BaFeSO6 [P312, trigonal] / rSCAN (remark: doubtful) / electron band mass 3.40 mₑ
V3PdN [Pm-3m] / PBEsol / compression modulus 253 GPa